Computed values

| compound | space group | system | functional | remark | result |
|---|---|---|---|---|---|
| MoO2 (molybdenum dioxide) | Fm-3m | - | PBEsol+DMFT | - | largest lasting moment of a d shell in the paramagnet 1.869 μB; largest instantaneous moment of a d shell 2.194 μB |
| GaS (gallium(II) sulfide) | R-3m | molybdenum-for-sulfur substitution (Mo_S), substitution level 1/14 | PBEsol+DMFT | - | largest lasting moment of a d shell in the paramagnet 2.317 μB; largest instantaneous moment of a d shell 2.735 μB |
| NiTa2O6 | P42/mnm | Te substituting for Ta, 1 in 8 | PBEsol+DMFT | - | largest lasting moment of a d shell in the paramagnet 1.865 μB; largest instantaneous moment of a d shell 1.906 μB |
| WO3 (tungsten trioxide) | P4/nmm | iron-for-tungsten substitution (Fe_W), with 25% iron | PBEsol+DMFT | - | largest lasting moment of a d shell in the paramagnet 2.380 μB; largest instantaneous moment of a d shell 2.735 μB |
| FeSi2 | P4/mmm | Pt substituting for Si, 25% Pt | PBEsol+DMFT | - | largest lasting moment of a d shell in the paramagnet 0.331 μB; largest instantaneous moment of a d shell 1.690 μB |
| Ti3Pt2NiGe3 | Imm2 | - | PBEsol+DMFT | - | largest lasting moment of a d shell in the paramagnet 0.037 μB; largest instantaneous moment of a d shell 1.593 μB |
| BaPd2SnSb(010) slab | P21/m | film 9.3 angstroms in thickness | PBEsol+DMFT | - | largest lasting moment of a d shell in the paramagnet 0.019 μB; largest instantaneous moment of a d shell 0.667 μB; mass enhancement of the quasiparticles 1.010 |
| A15 V3Au | Pm-3n | - | PBEsol+DMFT | - | largest lasting moment of a d shell in the paramagnet 0.538 μB; largest instantaneous moment of a d shell 1.994 μB |
| NiAl2 | I4/mmm | - | PBEsol+DMFT | - | largest lasting moment of a d shell in the paramagnet 0.000 μB; largest instantaneous moment of a d shell 0.932 μB |
| ZrTi2Al5 | C2/m | neutral Al vacancy (next to 6 Al, 4 Ti and 2 Zr), 32-atom cell | PBEsol+DMFT | - | largest lasting moment of a d shell in the paramagnet 0.350 μB; largest instantaneous moment of a d shell 1.681 μB |
| Ba2NiTe4O10Cl2 | P-1 | neutral Te vacancy (3-fold site), 38-atom cell | PBEsol+DMFT | - | largest lasting moment of a d shell in the paramagnet 1.045 μB; largest instantaneous moment of a d shell 1.381 μB |
| rocksaline MgMoN2 | - | tin-for-molybdenum substitution (Sn_Mo), substitution level 1/8 | PBEsol+DMFT | - | largest lasting moment of a d shell in the paramagnet 0.089 μB; largest instantaneous moment of a d shell 1.681 μB |
| Cr5B6 | Cmmm | iron-for-chromium substitution (Fe_Cr) (site 2 of 3), substitution level 1/20 | PBEsol+DMFT | - | largest lasting moment of a d shell in the paramagnet 0.968 μB; largest instantaneous moment of a d shell 1.910 μB |
| α-Sr2VO4 | I4/mmm | potassium-for-strontium substitution (K_Sr), substitution level 1/10 | PBEsol+DMFT | - | largest lasting moment of a d shell in the paramagnet 0.653 μB; largest instantaneous moment of a d shell 1.572 μB |
| Mo2CoNi | I4/mmm | (100) surface, 5.5 Å film | PBEsol+DMFT | - | largest lasting moment of a d shell in the paramagnet 0.668 μB; largest instantaneous moment of a d shell 1.875 μB; mass enhancement of the quasiparticles 1.648 |
| Ti3Pt2Si3 | Cmcm | tantalum-for-titanium substitution (Ta_Ti) (15-fold site), substitution level 1/18 | PBEsol+DMFT | - | largest lasting moment of a d shell in the paramagnet 0.170 μB; largest instantaneous moment of a d shell 1.638 μB |
| HfZr2Co3 | P-3m1 | - | PBEsol+DMFT | - | largest lasting moment of a d shell in the paramagnet 0.576 μB; largest instantaneous moment of a d shell 1.521 μB |
| RuO2 (ruthenium dioxide) | Pa-3 | - | PBEsol+DMFT | - | largest lasting moment of a d shell in the paramagnet 0.520 μB; largest instantaneous moment of a d shell 1.676 μB |
| PdAgTl2Cl6 | Fm-3m | zinc-for-thallium substitution (Zn_Tl), substitution level 1/8 | PBEsol+DMFT | - | largest lasting moment of a d shell in the paramagnet 0.286 μB; largest instantaneous moment of a d shell 1.012 μB |
| ScCoNiGa | F-43m | hafnium-for-scandium substitution (Hf_Sc), substitution level 1/8 | PBEsol+DMFT | - | largest lasting moment of a d shell in the paramagnet 0.532 μB; largest instantaneous moment of a d shell 1.466 μB |
| Y2Pd5Cu5 | Pmmm | - | PBEsol+DMFT | - | largest lasting moment of a d shell in the paramagnet 0.000 μB; largest instantaneous moment of a d shell 0.634 μB |
| Ca2Co2SiN | Immm | - | PBEsol+DMFT | - | largest lasting moment of a d shell in the paramagnet 0.216 μB; largest instantaneous moment of a d shell 1.408 μB; mass enhancement of the quasiparticles 1.418 |
| Fe6GaSi | P4/mmm | - | PBEsol+DMFT | - | largest lasting moment of a d shell in the paramagnet 2.370 μB; largest instantaneous moment of a d shell 2.635 μB |
| ZrCo2P2 | P-3m1 | - | PBEsol+DMFT | - | largest lasting moment of a d shell in the paramagnet 0.138 μB; largest instantaneous moment of a d shell 1.385 μB; mass enhancement of the quasiparticles 1.226 |
| VAlO3 | P21/m | - | PBEsol+DMFT | not the ground state | largest lasting moment of a d shell in the paramagnet 1.951 μB; largest instantaneous moment of a d shell 2.136 μB |
| IrCo6Pt | Pmmm | - | PBEsol+DMFT | - | largest lasting moment of a d shell in the paramagnet 1.008 μB; largest instantaneous moment of a d shell 1.682 μB |
| Ni2SnTe2 | P63/mmc | isolated sheet, 1 monolayer | PBEsol+DMFT | - | largest lasting moment of a d shell in the paramagnet 0.047 μB; largest instantaneous moment of a d shell 0.977 μB; mass enhancement of the quasiparticles 1.177 |
| FeNi2 | Cmcm | - | PBEsol+DMFT | - | largest lasting moment of a d shell in the paramagnet 2.397 μB; largest instantaneous moment of a d shell 2.671 μB |
| Ta2VO6 | P-31m | - | PBEsol+DMFT | - | largest lasting moment of a d shell in the paramagnet 2.955 μB; largest instantaneous moment of a d shell 3.030 μB |
| Hf5TiN6 | P2/m | - | PBEsol+DMFT | - | largest lasting moment of a d shell in the paramagnet 0.167 μB; largest instantaneous moment of a d shell 1.458 μB |
| FeAs4 | C2/m | - | PBEsol+DMFT | - | largest lasting moment of a d shell in the paramagnet 0.056 μB; largest instantaneous moment of a d shell 1.515 μB |
| chalcopyrite ZnSnP2 | I-42d | Ti substituting for Sn, 1 in 10 | PBEsol+DMFT | - | largest lasting moment of a d shell in the paramagnet 0.036 μB; largest instantaneous moment of a d shell 1.440 μB |